| Formula | System | Functional | Remark | Result |
|---|---|---|---|---|
| amorphous oxide with a metal composition of In:Ga:Zn = 1:3:2 | O atom (bonded to 1 In and 2 Ga at 1.82 to 2.17 Å), undefected host, quenched structure no. 5 | HSE06 on r2SCAN geometries | such values missed their lab check; a learned potential made the glass | quadrupole coupling C_Q of ¹⁷O 4.65 MHz |
| amorphous Ga-Zn oxide (Ga:Zn = 1:5) | O atom (bonded to 1 Ga and 2 Zn; 2.96 Å from the defect) at an O vacancy (charge 0; the missing O was bonded to 4 Zn; nearest metals Zn at 1.4 Å, Zn at 1.9 Å, Zn at 1.9 Å, Ga at 3.3 Å and Zn at 3.5 Å) | LAK on r2SCAN geometries | such values missed their lab check; a learned potential made the glass | quadrupole coupling C_Q of ¹⁷O 2.83 MHz |
| amorphous In-Ga-Zn oxide (In:Ga:Zn = 2:2:1) | O atom (bonded to 2 Ga and 1 Zn at 1.84 to 2.02 Å), defect-free, quenched sample 3 | r2SCAN with semicore states | such values missed their lab check; a learned potential made the glass | quadrupole coupling C_Q of ¹⁷O 5.28 MHz |
| reduced-density amorphous InGaZnO4 (ρ = 5.53 g cm⁻³) | O atom (bonded to 1 In, 1 Ga and 1 Zn at 1.84 to 2.18 Å), undefected host, quenched structure no. 5 | LAK on r2SCAN geometries | such values missed their lab check; a learned potential made the glass; the sign means little, as η is near 1 | quadrupole coupling C_Q of ¹⁷O -3.24 MHz |
| In2O3 in the amorphous phase | O atom (bonded to 4 In at 2.13 to 2.21 Å), undefected host, quenched structure no. 2 | r2SCAN | such values missed their lab check; a learned potential made the glass; the sign means little, as η is near 1 | quadrupole coupling C_Q of ¹⁷O -2.12 MHz; field-gradient asymmetry η 0.92 |
| amorphous oxide with a metal composition of In:Ga:Zn = 3:1:1 | O atom (of a hydroxyl; neighbours In at 2.14 Å (which has 6 O), In at 2.17 Å (6 O); H at 0.968 Å; 0.97 Å from the defect) at interstitial H (charge -1; as a hydroxyl; nearest metals In at 2.7 Å, In at 2.8 Å, In at 2.9 Å, Ga at 2.9 Å and Zn at 3.1 Å) | HSE06 on r2SCAN geometries | such values missed their lab check; a learned potential made the glass; it may ionize in a larger cell; metals trap two of the electrons, and in HSE06 such forms are almost never as stable as charge +1; includes a lasting rearrangement of the glass | quadrupole coupling C_Q of ¹⁷O -6.93 MHz; field-gradient asymmetry η 0.83 |
| amorphous oxide with a metal composition of In:Ga:Zn = 1:2:1 | O atom (bonded to 2 Ga and 1 Zn at 1.84 to 1.97 Å), undefected host, quenched structure no. 2 | r2SCAN | such values missed their lab check; a learned potential made the glass; the sign means little, as η is near 1 | quadrupole coupling C_Q of ¹⁷O 5.49 MHz; field-gradient asymmetry η 0.90 |
| amorphous oxide with a metal composition of In:Ga:Zn = 1:3:6 | O atom (bonded to 2 In, 1 Ga and 1 Zn; 3.23 Å from the defect) at an O vacancy (charge +2; the missing O was bonded to 1 In and 2 Zn; nearest metals In at 2.1 Å, Zn at 2.3 Å, Zn at 3.0 Å, Ga at 3.3 Å and Zn at 3.4 Å) | r2SCAN | such values missed their lab check; a learned potential made the glass | quadrupole coupling C_Q of ¹⁷O -3.85 MHz; field-gradient asymmetry η 0.24 |
| Ga2O3 in the amorphous phase | O atom (bonded to 3 Ga; 2.67 Å from the defect) at an O vacancy holding one H (charge +1; as H on metal; the missing O was bonded to 3 Ga; nearest metals Ga at 1.7 Å, Ga at 1.9 Å, Ga at 2.5 Å, Ga at 3.1 Å and Ga at 3.5 Å) | HSE06 on r2SCAN geometries | such values missed their lab check; a learned potential made the glass | quadrupole coupling C_Q of ¹⁷O 4.95 MHz |
| Ga-Zn-O in the amorphous phase (Ga:Zn at. ratio 1:2) | O atom (bonded to 2 Ga and 1 Zn at 1.85 to 2.01 Å), undefected host, quenched structure no. 2 | HSE06 on r2SCAN geometries | such values missed their lab check; a learned potential made the glass | quadrupole coupling C_Q of ¹⁷O 5.14 MHz |
| amorphous In-Ga-Zn oxide (In:Ga:Zn = 10:1:1) | O atom (bonded to 4 In; 3.30 Å from the defect) at an O vacancy (charge +2; the missing O was bonded to 2 In and 1 Zn; nearest metals In at 2.1 Å, Zn at 2.2 Å, In at 2.6 Å, In at 3.3 Å and In at 3.4 Å) | HSE06 on r2SCAN geometries | such values missed their lab check; a learned potential made the glass | quadrupole coupling C_Q of ¹⁷O 2.68 MHz |
| amorphous In-Zn oxide (In:Zn = 1:1) | O atom (bonded to 3 In and 1 Zn at 2.01 to 2.27 Å), defect-free, quenched sample 1 | r2SCAN | such values missed their lab check; a learned potential made the glass | quadrupole coupling C_Q of ¹⁷O 0.95 MHz; field-gradient asymmetry η 0.41 |
| amorphous oxide with a metal composition of In:Ga:Zn = 2:3:1 | O atom (bonded to 2 In and 1 Ga; 2.90 Å from the defect) at an O vacancy (charge +2; the missing O was bonded to 1 In, 1 Ga and 1 Zn; nearest metals In at 2.8 Å, Zn at 2.9 Å, Ga at 3.1 Å, In at 3.3 Å and Ga at 3.5 Å) | r2SCAN | such values missed their lab check; a learned potential made the glass; includes a lasting rearrangement of the glass | quadrupole coupling C_Q of ¹⁷O 5.10 MHz; field-gradient asymmetry η 0.72 |
| In-Ga-O in the amorphous phase (In:Ga at. ratio 1:2) | O atom (bonded to 1 In and 2 Ga; 2.91 Å from the defect) at interstitial H (charge -1; as a hydroxyl; nearest metals Ga at 2.5 Å, In at 2.6 Å, Ga at 2.6 Å, In at 2.8 Å and Ga at 2.9 Å) | HSE06 on r2SCAN geometries | such values missed their lab check; a learned potential made the glass; metals trap two of the electrons, and in HSE06 such forms are almost never as stable as charge +1; includes a lasting rearrangement of the glass | quadrupole coupling C_Q of ¹⁷O 4.95 MHz |
| amorphous oxide with a metal composition of In:Ga:Zn = 4:2:3 | O atom (bonded to 3 In at 2.09 to 2.15 Å) (the lower in coupling of 2 such), undefected host, quenched structure no. 3 | r2SCAN | such values missed their lab check; a learned potential made the glass | quadrupole coupling C_Q of ¹⁷O 5.40 MHz; field-gradient asymmetry η 0.54 |
| amorphous oxide with a metal composition of In:Ga:Zn = 4:1:1 | O atom (bonded to 2 In and 1 Ga; to 3 In and 1 Ga without the defect; 2.18 Å from the defect) at an O vacancy holding one H (charge +1; as H on metal; the missing O was bonded to 2 In, 1 Ga and 1 Zn; nearest metals In at 2.1 Å, Ga at 2.1 Å, In at 2.2 Å, Zn at 2.4 Å and Zn at 3.4 Å) | LAK on r2SCAN geometries | such values missed their lab check; a learned potential made the glass | quadrupole coupling C_Q of ¹⁷O 4.14 MHz |
| amorphous In-Ga-Zn oxide (In:Ga:Zn = 2:1:1) | O atom (bonded to 1 In, 1 Ga and 1 Zn; 2.77 Å from the defect) at an O vacancy holding one H (charge +1; as H on metal; the missing O was bonded to 1 In and 2 Ga; nearest metals In at 1.9 Å, Ga at 2.4 Å, Ga at 2.7 Å, Zn at 3.2 Å and Zn at 3.3 Å) | LAK on r2SCAN geometries | such values missed their lab check; a learned potential made the glass | quadrupole coupling C_Q of ¹⁷O 4.66 MHz |
| amorphous In-Zn oxide (In:Zn = 1:3) | O atom (bonded to 3 Zn; 3.31 Å from the defect) at an O vacancy (charge +2; the missing O was bonded to 4 Zn; nearest metals Zn at 2.4 Å, Zn at 2.5 Å, Zn at 2.5 Å, Zn at 2.6 Å and Zn at 2.8 Å) | HSE06 on r2SCAN geometries | such values missed their lab check; a learned potential made the glass; the sign means little, as η is near 1 | quadrupole coupling C_Q of ¹⁷O 4.68 MHz |
| amorphous In-Ga-Zn oxide (In:Ga:Zn = 3:1:2) | O atom (bonded to 2 In and 1 Zn; 2.82 Å from the defect) at interstitial H (charge -1; as H on metal; nearest metals In at 1.7 Å, Ga at 2.9 Å, In at 3.0 Å, In at 3.4 Å and In at 3.4 Å) | r2SCAN | such values missed their lab check; a learned potential made the glass; usually not the lowest form at this charge | quadrupole coupling C_Q of ¹⁷O 3.56 MHz; field-gradient asymmetry η 0.19 |
| In-Zn-O in the amorphous phase (In:Zn at. ratio 5:1) | O atom (bonded to 4 In; 2.89 Å from the defect) at an O vacancy holding two H (charge 0; as two H on metals; the missing O was bonded to 4 In and 1 Zn; nearest metals Zn at 1.7 Å, In at 2.4 Å, In at 2.6 Å, In at 2.7 Å and In at 2.7 Å) | LAK on r2SCAN geometries | such values missed their lab check; a learned potential made the glass | quadrupole coupling C_Q of ¹⁷O 1.52 MHz |
| amorphous oxide with a metal composition of In:Ga:Zn = 3:2:1 | O atom (bonded to 2 In and 2 Ga at 1.98 to 2.19 Å), undefected host, quenched structure no. 1 | r2SCAN | such values missed their lab check; a learned potential made the glass | quadrupole coupling C_Q of ¹⁷O 3.25 MHz; field-gradient asymmetry η 0.53 |
| In-Ga-O in the amorphous phase (In:Ga at. ratio 1:5) | O atom (bonded to 2 In and 2 Ga; 3.25 Å from the defect) at an O vacancy holding two H (charge 0; as two H on metals; the missing O was bonded to 1 In and 3 Ga; nearest metals Ga at 2.1 Å, Ga at 2.1 Å, In at 2.3 Å, Ga at 2.8 Å and In at 3.5 Å) | r2SCAN | such values missed their lab check; a learned potential made the glass | quadrupole coupling C_Q of ¹⁷O 3.29 MHz; field-gradient asymmetry η 0.36 |
| amorphous In-Ga-Zn oxide (In:Ga:Zn = 1:1:4) | O atom (bonded to 1 In and 3 Zn; 2.29 Å from the defect) at interstitial H (charge +1; as a hydroxyl; nearest metals Zn at 2.3 Å, Zn at 2.4 Å, Zn at 2.5 Å, Zn at 2.6 Å and In at 2.7 Å) | r2SCAN | such values missed their lab check; a learned potential made the glass; the sign means little, as η is near 1 | quadrupole coupling C_Q of ¹⁷O -2.55 MHz; field-gradient asymmetry η 0.99 |
| amorphous oxide with a metal composition of In:Ga:Zn = 1:4:1 | O atom (bonded to 3 Ga and 1 Zn; 3.07 Å from the defect) at interstitial H (charge -1; as a hydroxyl; nearest metals Ga at 2.4 Å, Zn at 2.5 Å, Zn at 2.5 Å, Ga at 2.8 Å and In at 3.0 Å) | r2SCAN | such values missed their lab check; a learned potential made the glass; it may ionize in a larger cell; metals trap two of the electrons, and in HSE06 such forms are almost never as stable as charge +1 | quadrupole coupling C_Q of ¹⁷O 3.32 MHz; field-gradient asymmetry η 0.31 |